DFT results

| compound | space group | method | result |
|---|---|---|---|
| Na3Sc2SbSe6 | C2/m | r2SCAN | nearest neighbours (Sc–Se) 2.74 Å; nearest neighbours (Sb–Se) 2.85 Å; nearest neighbours (Na–Se) 2.94 Å |
| NbAsO4 | P-1 | r²SCAN+rVV10 | nearest neighbours (As–O) 1.74 Å; nearest neighbours (Nb–O) 1.91 Å |
| Mg5Ni3 | C2/c | r2SCAN | nearest neighbours (Mg–Ni) 2.54 Å; nearest neighbours (Mg–Mg) 2.66 Å |
| ScMgZnSn | Pmmm | r2SCAN | nearest neighbours (Mg–Zn) 2.99 Å; nearest neighbours (Sc–Sn) 2.99 Å |